Computed values

[DFT (r2SCAN)] Rb₂LiYF₆ [Fm3̄m, #225]: shear modulus G = 20 GPa, Young's modulus E = 52 GPa
[DFT (r2SCAN)] Fe₃CoSi₄ [R3, #146], without spin polarization: shear modulus G = 143 GPa, Young's modulus E = 359 GPa
[r²SCAN+rVV10] Cs₂CuPdF₆ [I4/mmm, #139]: shear modulus G = 32 GPa, Young's modulus E = 81 GPa
[DFT (r2SCAN)] Zr4NiAg [I422]: shear modulus G = 15 GPa, Young's modulus E = 43 GPa
[DFT (PBE)] ZrRhGa [P6̄2m, #189]: shear modulus G = 41.9 GPa, Young's modulus E = 115 GPa
[r²SCAN+U] NiZrCl6 [Pnn2]: shear modulus G = 20 GPa, Young's modulus E = 48.9 GPa
[r²SCAN+rVV10] SrPbU₂O₈ [R3̄m, #166]: shear modulus G = 51 GPa, Young's modulus E = 137 GPa
[DFT (PBE)] alpha-RuP₄ [P2₁/c, #14]: shear modulus G = 103 GPa, Young's modulus E = 252 GPa
[DFT (PBE)] CrBeB [P-62m]: shear modulus G = 169 GPa, Young's modulus E = 413 GPa
[DFT (r2SCAN)] high-temperature monoclinic BiPO₄: shear modulus G = 36.6 GPa, Young's modulus E = 92 GPa
[DFT (r2SCAN)] TiVAl₆ [P4/mmm, #123]: shear modulus G = 106 GPa, Young's modulus E = 247 GPa
[DFT (r2SCAN)] LiGaH₄ [I4̄, #82]: shear modulus G = 2.5 GPa, Young's modulus E = 7 GPa
[r²SCAN+rVV10] LaAcF₆ [Pmma, #51]: shear modulus G = 32 GPa, Young's modulus E = 89 GPa
[DFT (r2SCAN)] Ba₂VMoO₆ [Fm3̄m, #225]: shear modulus G = 101 GPa, Young's modulus E = 247 GPa
[DFT (r2SCAN)] Re₃Rh [P6₃/mmc, #194]: shear modulus G = 187 GPa, Young's modulus E = 478 GPa
[DFT (r2SCAN)] ScIr₃H [Pm3̄m, #221]: shear modulus G = 146 GPa, Young's modulus E = 370 GPa